First-principles data

Crystal	Symmetry	System	Method	Remark	Harm. freq. [cm⁻¹]
α-cristobalite SiO<sub>2</sub>(101) surface with 4.9 single silanol groups per nm²	-	band of the O-H stretch of OH bonded to Hf (the 3rd highest in wavenumber of 3 such; one mode per cell) at the reacting site before the step Hf-O-H* + TiCl4 → Hf-O-TiCl3* + HCl (earlier: HfCl4 binds at O-H and loses Cl as HCl, then H2O replaces the grafted group's Cl with OH, releasing HCl (three times)), supercell cross-section 1.6 nm²	DFT-PBEsol	such values missed their lab check in r2SCAN+rVV10	3709
wurtzite AlN	P63mc	B on Al's site next to Zr on Al's site, charge -1, Cs symmetry, local vibrational mode: the highest of 2, mainly a stretch of N-B	RPBE at r2SCAN's lattice	-	1107